{"formula": "InGa5BAs7", "sg": "R3m", "xc": "PET-OMAD-S (machine-learned potential)", "Hill-averaged shear modulus GH [GPa]": 35.34, "modulus of elasticity (Hill average) [GPa]": 90.20, "single-crystal elastic constant C11 [GPa]": 116.4, "single-crystal elastic constant C12 [GPa]": 43.88, "single-crystal elastic constant C13 [GPa]": 35.26, "single-crystal elastic constant C33 [GPa]": 144.8}
{"formula": "tetragonal Ti4RuCoCu2", "sg": "P4mm", "xc": "DFT (r2SCAN)", "magnetic moment per atom [μB/atom]": 0.16}
{"formula": "trigonal ZrOsAs", "sg": "P31m", "case": "neutral C at an interstitial site (C_i), 27-atom cell, from the pure elements", "xc": "r2SCAN+SOC", "remark": "doubtful: it includes the strain energy of another functional's geometry", "ΔEf [eV]": 1.01}
{"formula": "Li2PbF6", "sg": "P-31m", "case": "(11-20) surface, 10.1 Å film", "xc": "vdW-DF3-opt2", "electron affinity χ [eV]": 7.44}